## Ba2LiAg3In2Ge2 (space group Pmm2)
DFT-r2SCAN results
spectral reflectance at 589 nm: 56.68 %
index of refraction at 589 nm: 1.559
absorption index k at 589 nm: 2.802
index of refraction at 193 nm: 1.027
absorption index k at 193 nm: 1.680

## PdPtSi2 (space group Pmn21)
HISS results
electronic density of states near the Fermi level (within about 0.4 eV): 0.189 states/eV per atom
E_mix (ref. PtSi and PdSi, both Pnma): -9.819 meV per atom

## AlC3Nb4 (space group P63/mmc)
r²SCAN+rVV10 results
electronic density of states near the Fermi level (within about 0.4 eV): 0.312 states/eV per atom

## Co2Ni4Pt3 (space group C2/m)
rMS-RPBEl results
electronic density of states near the Fermi level (within about 0.4 eV): 0.939 states/eV per atom
spin polarization near the Fermi level: -57.33 %
largest single-site spin moment (m_max): 2.020 Bohr magnetons